Computed values

crystal; symmetry; system; functional; remark; result
amorphous 1:1:4 indium-gallium-zinc oxide; -; "O atom (neighbours Zn at 1.96 Å (which has 4 O), In at 2.06 Å (3 O), In at 2.06 Å (4 O); 4.24 Å from the defect) at an O vacancy holding one H (charge 0; as H on metal; the missing O was bonded to 1 Ga and 2 Zn; nearest metals Ga at 1.9 Å, Zn at 2.0 Å, Zn at 2.3 Å, In at 2.8 Å and Zn at 3.5 Å)"; LAK on r2SCAN geometries; "a learned potential made the glass; it may ionize in a larger cell; this form is never the stable one in HSE06"; "Ns↑ − Ns↓ in the atom's PAW sphere 0.007 electrons; p component of the local spin magnetization in the PAW sphere 0.098 electrons"
cluster of 6 Sn atoms on a MoTe2 monolayer; -; unreacted with the surface; r2SCAN+rVV10; "this method missed its lab check; the flat form isn't level"; energy of the heaped or upright form relative to the flat-lying form -1.21 eV
gaseous MgCl; -; name: magnesium monochloride; binary-encounter-Bethe (BEB) theory on G0W0 levels//ωB97X-D3(BJ); this method missed its lab check; maximum total EI cross section 7.20 Å²
Ge; -; C substitutional complexed with a S substitutional, at the measured lattice, charge +1, spin 1/2, about C3v symmetry, nucleus: S with 3 Ge at 2.40 Å, part of the defect, 3.29 Å from the atom with the most spin; HSE06 hybrid DFT; the isotropic part lacks core polarization; "³³S Fermi contact hyperfine coupling 24.6 MHz; b(³³S) [A∥ = a + 2b] 1.42 MHz"
clean (0001) surface of ruthenium; -; "C atom (bonded to H, 2 C and Ni; one of 4 alike) of intact adsorbed NiCp2, coverage 0.99 per nm²"; PBEsol ΔSCF on r2SCAN+rVV10 geometries; "its lab check passed, but had no case like this; partly dissociated, with a bond stretched by over 18%"; BE(C 1s) relative to the Fermi edge with single-line experimental calibration 284.30 eV
sinoite (Si2ON2); -; Mo dopant on a Si site; DD-RSH-CAM; "less sure for a partly filled d or f shell; the host's gap may be too wide"; "(−/4−) defect level above the top of the valence band 6.82 eV; (−/4−) defect level below the bottom of the conduction band 1.31 eV"
TaN; P-6m2; cleavage through a sheet of Si on N sites in the (10-10) plane, WC-type structure, 2.95 Si per nm² or 1 per 4 primitive cells of the plane, neutral cell, cut between atomic planes 1.70 Å apart, with N outermost on one side and Ta on the other; r2SCAN meta-GGA; "r2SCAN probably overstates the clean faces' magnetism; the guest affects this cut only indirectly"; cohesive stress at a rigid separation of 2.2 Å 2.79 GPa
amorphous 3:1:1 indium-gallium-zinc oxide; -; "Ga atom (bonded to 4 O; 2.55 Å from the defect) at interstitial H (charge -1; as a hydroxyl; nearest metals Ga at 2.5 Å, In at 2.6 Å, In at 2.6 Å, Ga at 2.6 Å and In at 3.1 Å)"; HSE06 on r2SCAN geometries; "such values missed their lab check; a learned potential made the glass; metals trap two of the electrons, and in HSE06 such forms are almost never as stable as charge +1; the sign means little, as η is near 1"; ⁷¹Ga quadrupole coupling constant (C_Q) -14.6 MHz
monoclinic (P21/c) HfO2 with Ho on 18.8% of the cation sites and compensating vacancies on 4.69% of the O sites; -; stress-free, one quasi-random Hf26Ho6O61 cell; HSE06 on r2SCAN+rVV10 geometries; "not checked against measurements; the polar phase is strongly distorted; 4f levels left out"; "energy of the highest filled state with respect to the polar Pca2_1 phase's, with the anions as the alignment reference -0.05 eV; CBM relative to the polar Pca21 phase's CBM, anion-aligned -0.20 eV"
Mo; Im-3m; Ru-S pair (Ru on Mo's site and S on Mo's site), 108-site supercell; RPBE on rescaled r2SCAN geometries; "not checked against measurements; only an order of magnitude, with no vibrational entropy"; "common logarithm of the equilibrium pair formation constant at 100 °C (pairs over the product of unbound solutes, each normalised per host atom, at infinite dilution) 5.0; common logarithm of the equilibrium pair formation constant at 400 °C (pairs over the product of unbound solutes, each normalised per host atom, at infinite dilution) 3.2"
bare Pt(111); -; ordered monolayer of the phosphonic acid C10H6F17O3P (R-PO(OH)2 → RPO3H* + ½ H2, R = 1H,1H,2H,2H-perfluorodecyl), 2.5 molecules per nm², 1 per cell; optB88-vdW on rev-vdW-DF2 geometries; "not checked against measurements; noisy by about 0.05 eV"; WF of the uncoated surface 5.99 eV
reaction Cu(hfac)2* → Cu(hfac)* + hfac* on Al-terminated θ-CuAl2(001) precovered with 1.6 CH3CH(CH2)CH3 per nm²; -; 1.83 nm² cell, hfac: hexafluoroacetylacetonate; optB88-vdW//rev-vdW-DF2; "the same calculation in rev-vdW-DF2 missed its lab check on clean surfaces' barriers; the layer has a lower arrangement that the search missed; the saddle has no imaginary mode on a rigid slab; the surface itself rearranges; the top lies below the separated reactants or products"; "TS energy vs. gas-phase reactant -6.69 eV; transition-state energy relative to that on the clean surface, both referenced to the gas phase -0.39 eV"